Computed values

Task: estimate the GFN1-xTB (tight binding) result for In3Al3P5As (Pmm2).
Answer: wavenumber of the lowest-lying optical phonon at the Brillouin zone centre (negative if imaginary) 36.03 cm-1

Q: What does PET-OMat-S (machine-learned potential) give for a sheet of WMoTe4?
A: The wavenumber of the lowest-lying optical phonon at the Brillouin zone centre (negative if imaginary) is 71.92 cm-1.

Q: What does PET-OMAD-S+D3(BJ) (machine-learned potential) give for Cd3Se2Te (Cmc21, no. 36) (-3.6% strain along the [100] axis, no transverse cell relaxation)?
A: The wavenumber of the lowest-lying optical phonon at the Brillouin zone centre (negative if imaginary) is 20.86 cm-1.

Task: estimate the DFT-PBE result for Hf2Pd (Fm-3m, no. 225).
Answer: wavenumber of the lowest-lying optical phonon at the Brillouin zone centre (negative if imaginary) 130.4 cm-1

Task: estimate the PET-MAD-S 1.6 (machine-learned potential) result for Al2Ga4P5Sb (Pm, no. 6) (in the unit cell of Ga4Al2As5Sb).
Answer: wavenumber of the lowest-lying optical phonon at the Brillouin zone centre (negative if imaginary) 63.80 cm-1

Q: What does r2SCAN+rVV10 give for WMoS4 (P-6m2)?
A: The wavenumber of the lowest-lying optical phonon at the Brillouin zone centre (negative if imaginary) is 28.24 cm-1.

Q: What does WC give for Hf2GeSiO8 (I-4, no. 82)?
A: The wavenumber of the lowest-lying optical phonon at the Brillouin zone centre (negative if imaginary) is 137.1 cm-1.

Task: estimate the MACE-MPA-0 (machine-learned potential) result for Zr2SnBaO6 (I-42m, no. 121).
Answer: wavenumber of the lowest-lying optical phonon at the Brillouin zone centre (negative if imaginary) -103.5 cm-1